First-principles data

When adsorbed SiClI2 on silicon-terminated MoSi2(10-11) (hexagonal polymorph) is calculated with r2SCAN+rVV10//rev-vdW-DF2 (remark: the same calculation in rev-vdW-DF2 missed its lab check; the surface itself rearranges; some starts fell apart, so it may be short-lived), the ΔE_form (ref. HCl(g), SiH4(g), HI(g), H2(g)) is -3.51 eV. When the N dopant at the O site of amorphous Ga-Zn-O with cation ratio Ga:Zn = 1:5 (at an O site originally bonded to Ga at 1.82 Å, Zn at 1.96 Å, Zn at 2.02 Å, Zn at 2.38 Å, Fermi level at the conduction band minimum, against ½N2 and ½O2) is calculated with HSE06 (relaxed in HSE06) (remark: a learned potential made the glass; not checked against measurements, and a related check on crystals missed; one site in one model), the energy of formation for charge state +1 is 5.75 eV, the energy of formation for charge state 0 is 4.43 eV and the energy of formation for charge state -1 is 3.38 eV. We ran optB88-vdW//rev-vdW-DF2 on cyclo[C(CH)CH(O)CHCCCH] adsorbed on Ru(10-11) (remark: the same calculation in rev-vdW-DF2 missed its lab check) and found that its formation energy relative to CH4(g), H2O(g) and H2(g) is 6.80 eV. We ran r2SCAN+rVV10//rev-vdW-DF2 on H adatom on the Ir(111) surface with an initial CH2CHCH2 areal density of 2.9 nm⁻² (1.03 nm² cell) (remark: the same calculation in rev-vdW-DF2 missed its lab check on clean surfaces) and found that its ΔEf (vs. H2(g)) is -0.67 eV and its change in adsorbate binding energy from the clean surface (positive = weakened, negative = strengthened) is -0.05 eV.